Calculated properties

Calculations on rock salt AlN with Zn on 25% of the cation sites and Ge on 25% of the cation sites (stress-free, one quasi-random Al24Zn12Ge12N48 cell) with r2SCAN+rVV10 yield an effective coordination number around N of 5.7 and an average bond length of N of 2.055 Å.
With r2SCAN+rVV10, we obtain for planar-constrained hexagonal h-GaN with 8.33% of the cations replaced by Zn and 8.33% by Zr (wz (0001) in-plane lattice, ε<sub>∥</sub> = -2%, 1 SQS, Ga<sub>40</sub>Zn<sub>4</sub>Zr<sub>4</sub>N<sub>48</sub>) an effective coordination number around N of 3.1 and an average bond length of N of 1.843 Å.
Calculations on Zn+Ge co-substituted rocksalt AlN (cation-site fractions: 4.17% Zn, 4.17% Ge) (no applied stress, one SQS realization with cell contents Al<sub>44</sub>Zn<sub>2</sub>Ge<sub>2</sub>N<sub>48</sub>) with r2SCAN+rVV10 yield an effective coordination number around N of 5.9 and an average bond length of N of 2.024 Å.
Calculations on planar-constrained hexagonal h-AlN with 16.7% of the cations replaced by Ca and 16.7% by Ti (wz (0001) in-plane lattice, ε<sub>∥</sub> = +2%, 1 SQS, Al<sub>32</sub>Ca<sub>8</sub>Ti<sub>8</sub>N<sub>48</sub>) with r2SCAN+rVV10 yield an effective coordination number around N of 3.6 and an average bond length of N of 1.924 Å.